Br2 Pb2 Se1 [No. 62] by r²SCAN+rVV10 => heat of formation -0.9 eV/atom
sodium metavanadate [No. 9] by r2SCAN => heat of formation -2.4 eV/atom; vs experiment: NaVO3 (C2/c): formation enthalpy = -1145.8 kJ/mol (298 K)
Mg1 O4 Ti1 Zn1 [No. 74] by r2SCAN => CBM effective mass 1.10 mₑ
Au4 Ca4 K7 Li4 [No. 139] by r2SCAN => heat of formation -0.4 eV/atom
O6 Te1 W1 [No. 148], temperature: 300 by r2SCAN => highest principal lattice thermal conductivity (LTC) at room temperature from an r2SCAN phonon BTE calculation 34.14 W/m-K, κ$_{L}$ (avg., isotopically pure, 300 K, r2SCAN-BTE) 28.02 W/m-K, four-phonon scattering fraction for heat-carrying modes at room temperature from the Boltzmann transport equation with r2SCAN 3 %, phonon mean free path at 50% cumulative lattice thermal conductivity at room temperature (BTE, r2SCAN) 43.8 nm
Cs1 P3 Si2 [No. 115] by r2SCAN => mean atomic volume 23 Å^3/atom
As2 Ba1 Hf1 [No. 194] by r²SCAN+rVV10 => ratio of the two largest principal plasma energies (smaller/larger) 0.82
Cu1 Li1 Te2 [No. 25] by r²SCAN+rVV10 => magnetization M 0.0 μ_B/atom